DFT results

We ran r²SCAN-D4/SMD//B3LYP-D4 on Si–O scission in Si(OH)3-OH by H2F3⁻(aq) (3 additional explicit water molecules, 1 M etchant, associative mechanism) (remark: this method missed its lab check; the change with temperature is unreliable) and found that its log10 of the Eyring rate constant per bond (s⁻¹) at 80 °C and 1 M etchant is 4.8.
When Ca-Ta co-doped wurtzite AlN with 8.33% Ca and 4.17% Ta on the cation sites (σ = 0, monodomain, single SQS configuration, Al42Ca4Ta2N48) is calculated with r²SCAN (remark: not checked against measurements), the piezoelectric modulus e33 is 1.63 C/m², the piezoelectric modulus e31 is -0.56 C/m², the piezoelectric modulus e15 is -0.32 C/m² and the effective piezoelectric stress coefficient e31,f of a clamped film is -1.18 C/m².
When interstitial O in HfO2 (space group Pca21) (charge +1, spin 1/2, about C1 symmetry, nucleus: Hf with 7 O at 2.03 to 2.25 Å, 4.56 Å from the atom with the most spin) is calculated with r²SCAN on HSE06 geometries (remark: this charge is never the stable one; the electron may be partly the host's own), the Voronoi spin population of the atom is 0.002 electrons.
When bulk cubic (Fm-3m) ZrO2 is calculated with PBEsol on r²SCAN+rVV10 geometries (remark: not checked against measurements), the excess energy over the monoclinic bulk crystal (space group P21/c) is 143.3 meV per cation.
When the product complex of the gas-phase silylation Rh(EtCp)(CO)2 + SiH4 → Rh(SiH3)(CO)2 + EtCpH (singlet; EtCpH: 1-ethylcyclopentadiene) is calculated with PW6B95-D3(BJ)//ωB97X-D3(BJ) (remark: not checked against measurements), the 298 K enthalpy referenced to the isolated reactants is 28.6 kJ/mol.
When the reaction O-H* + O-MoCl4* → (O)2MoCl3* + HCl (later ligand exchange; following O-H* + MoCl5 → O-MoCl4* + HCl; the grafted Mo is bonded to one O and one OH of the surface) on OH-terminated amorphous SiO2 (4.1 OH/nm²) (lateral cell area of 1.45 nm²) is calculated with transition-state theory on RPBE//r²SCAN+rVV10 (remark: r2SCAN+rVV10 missed its lab check on barriers; a higher saddle may lie on the way; one patch of a glass that a learned potential made; the products lie above the transition state), the log10 k (k in s⁻¹) at 100 °C is 4.1, the log10 k (k in s⁻¹) at 200 °C is 5.8, the log10 k (k in s⁻¹) at 300 °C is 6.9 and the log10 k (k in s⁻¹) at 400 °C is 7.7.
When the gas-phase reaction SnF4 + H2S → SnF3(SH) + HF is calculated with transition-state theory on PBE0-D3(BJ) (remark: not checked against measurements; the barrier from the reactants' complex may be much higher), the log10 k_eff (s⁻¹) per molecule at 100 Pa co-reactant pressure and 200 °C is 3.1, the log10 k_eff (s⁻¹) per molecule at 100 Pa co-reactant pressure and 300 °C is 3.1 and the log10 k_eff (s⁻¹) per molecule at 100 Pa co-reactant pressure and 400 °C is 3.1.
When the gas-phase dissociative ionization e⁻ + CoCp(CNMe) → Co(CNMe)⁺ + Cp + 2 e⁻ (CNMe: methyl isocyanide) is calculated with ωB97M-V//ωB97X-D3(BJ) (remark: not checked against measurements), the thermochemical threshold E_th(0 K) is 9.29 eV.
We ran RPBE//rev-vdW-DF2 on the reaction RuH* + H* → Ru* + H2* on Ru(0001) and found that its activation energy relative to the separately adsorbed reactants is 0.60 eV.
We ran r²SCAN on an In atom (bonded to 6 O; to 5 O without the defect; 2.91 Å from the defect) at interstitial H (charge -1; as a hydroxyl; nearest metals Zn at 2.1 Å, Ga at 2.3 Å, Ga at 2.5 Å, In at 2.9 Å and In at 3.2 Å) in amorphous InGaZnO4 generated with a cooling rate of 270 K/ps (remark: such values missed their lab check, which had only other elements; a learned potential made the glass; metals trap two of the electrons, and in HSE06 such forms are almost never as stable as charge +1; includes a lasting rearrangement of the glass) and found that its C_Q(¹¹⁵In) is 148 MHz and its quadrupolar asymmetry parameter η_Q is 0.89.
When the loss of one H atom from adsorbed (CH3)3CNH to the Mo(111) surface, leaving (CH3)3CN* and H* is calculated with optB88-vdW//rev-vdW-DF2 (remark: the same calculation in rev-vdW-DF2 missed its lab check), the energy barrier for the surface reaction from the adsorbed initial state is 1.00 eV.
We ran PBEsol on r²SCAN+rVV10 geometries on the (11-20) 180° domain wall in wurtzite Al0.583Y0.417N (armchair-type inversion domain boundary, one disorder realization with 240 sites) (remark: not checked against measurements) and found that its E_DW is 148 mJ/m² and its average activation energy per unit wall area for moving a flat domain wall by one step is 148 mJ/m².
When the reaction Ru(cymene)(chd) → Ru(cymene)* + chd (Ru(cymene)(chd) = (1,3-cyclohexadiene)(p-cymene)ruthenium) on 2×1-reconstructed Si(100) with both atoms of each dimer terminated by one H apiece (1.18 nm² surface unit cell, gas-phase pressure of 10 Pa) is calculated with transition-state theory on HSE06-D3(BJ)//r²SCAN+rVV10 (remark: r2SCAN+rVV10 missed its lab check on sticking probabilities; a lower path may exist; crowded by its periodic images; the adsorbed product is no minimum), the common logarithm of the net per-site reaction rate in s⁻¹ at 150 °C, competition from other reactions ignored is -10.4, the common logarithm of the net per-site reaction rate in s⁻¹ at 250 °C, competition from other reactions ignored is -8.7, the common logarithm of the net per-site reaction rate in s⁻¹ at 350 °C, competition from other reactions ignored is -7.5 and the common logarithm of the net per-site reaction rate in s⁻¹ at 450 °C, competition from other reactions ignored is -6.6.
We ran RPBE + transition-state theory with r²SCAN vibrations on the Cu adatom on (001)-oriented C2/m CuAl with a mixed Al/Cu top layer (lowest-energy termination of the ideal cut, indices refer to the β = 125° cell) (remark: the same calculation in r2SCAN missed its lab check on pure metals' adatoms) and found that its log10[D_d (cm²/s)] along [0-10] at T = 300 °C is -7.0, its common logarithm of the surface mass-transport product δD (cm³/s) for diffusion along [0-10] in stoichiometric material at 100 °C is -27.3, its common logarithm of the surface mass-transport product δD (cm³/s) for diffusion along [0-10] in stoichiometric material at 300 °C is -21.3 and its common logarithm of the surface mass-transport product δD (cm³/s) for diffusion along [0-10] in stoichiometric material at 400 °C is -19.6.
When the gas-phase electron-impact dissociative ionization e + Mo(C2H4)(CO)5 → Mo(CO)5⁺ + C2H4 + 2e is calculated with ωB97M-V//ωB97X-D3(BJ) (remark: not checked against measurements; far from the other functionals), the thermochemical threshold E_th(0 K) is 9.04 eV.
When phosphorus substituting for nitrogen in wurtzite aluminum nitride (charge +1, spin 1/2, about C3v symmetry, nucleus: Al with 4 N at 1.90 to 1.91 Å, 3.1 Å from the atom with the most spin) is calculated with DD-PBE0 on HSE06 geometries (remark: the isotropic part lacks core polarization), the ²⁷Al isotropic hyperfine coupling constant is 6.42 MHz and the ²⁷Al dipolar hyperfine coupling b (A_∥ = a_iso + 2b) is 0.21 MHz.
We ran HSE06 on a cobalt interstitial in α-alumina (space group R-3c) (spin state with total moment 0 μB for defect charge +3 and 1 μB for defect charge +2, metastable form of the defect at charge +2) (remark: such values missed their lab check) and found that its lattice relaxation energy in charge state +3, starting from the relaxed structure of charge state +2 is 1.50 eV, its Huang-Rhys parameter for charge state +3, from the relaxed geometry of charge state +2 is 19, its effective vibrational energy ħΩ of the charge +3 state along the +3/+2 configuration coordinate is 74 meV, its lattice relaxation energy in charge state +2, starting from the relaxed structure of charge state +3 is 1.60 eV, its Huang-Rhys parameter for charge state +2, from the relaxed geometry of charge state +3 is 20 and its effective vibrational energy ħΩ of the charge +2 state along the +3/+2 configuration coordinate is 73 meV.
We ran RPBE at r²SCAN's lattice on Sc on Si's site next to interstitial C in 4H-SiC (space group P63mc) (4H polytype, charge +1, Cs symmetry, local vibrational mode: the only one, mainly a stretch of C-C) and found that its harmonic vibrational frequency is 1689 1/cm.
When the reaction F* + Hf(NMe2)4 → NMe2* + HfF(NMe2)3 (Hf(NMe2)4 = tetrakis(dimethylamido)hafnium) on amorphous Si3N4 bearing 4.3 fluorine atoms and 4.3 NH groups per square nanometer (slab cell with a surface area of 1.16 nm²) is calculated with HSE06-D3(BJ)//r²SCAN+rVV10 (remark: not checked against measurements; its edge-sharing tetrahedra may be unusually reactive; one patch of a glass that a learned potential made; the gaseous product is hardly bound there; the slab has a lower form), the final-state energy with products adsorbed, relative to reactants at infinite separation is -0.58 eV.
When Ge(100)-(2×1) with one Cl on each dimer atom and adsorbed PH3 (associative (non-dissociative) adsorption at 0.78 nm⁻²) is calculated with r²SCAN+rVV10 (remark: not checked against measurements), the adsorption energy (negative if bound) is -0.15 eV.
When the reaction Si-N + HCl → Si-Cl + H-N of one molecule with one Si-N bond in a-SiOCN containing 11 at.% H (Si40O40N18C10H14 cell) (attack on Si bonded to 1 O and 3 N, at one 1.72 Å bond chosen for a low-energy TS, the leaving N linked to 1 H and 2 Si with angles of 116° and 116° to that bond) is calculated with r²SCAN+rVV10 (remark: the glass is a bond-switching model), the theoretical gamma-point energy gap of the simulation cell before exposure to the molecule is 4.34 eV and the theoretical Γ-point band gap of the supercell in the pre-reaction complex is 4.36 eV.
When charge-compensated Gd-doped tetragonal Hf0.5Zr0.5O2 (P42/nmc) with Gd on 6.25% of cation sites and vacancies on 1.56% of O sites (epitaxial constraint: polar phase (001), biaxial strain 0%, orientation of lowest energy for this phase, 1 SQS, Hf15Zr15Gd2O63) is calculated with LDA (remark: not checked against measurements), the tr(ε_∞)/3 is 5.29.
We ran rev-vdW-DF2//r²SCAN+rVV10 on atomic H adsorbed on GaAs(100)-(2×2), ending in As dimers with one H each (coverage 0.78 per nm², reacted: H2 (with H from the surface, unbound)) (remark: not checked against measurements; other products may be lower) and found that its adsorption energy with surface reaction, referenced to the gas-phase molecule (exothermic negative) is -1.78 eV.
We ran a collision-limit estimate on ωB97M(2)//PBE0-D3(BJ) on the gas-phase reaction BiI2 → BiI + I (remark: not checked against measurements; spin-orbit coupling is treated only roughly) and found that its log10 k_∞ (s⁻¹), upper bound, 200 °C is -2.3, its log10 k_∞ (s⁻¹), upper bound, 300 °C is 0.7 and its log10 k_∞ (s⁻¹), upper bound, 400 °C is 2.9.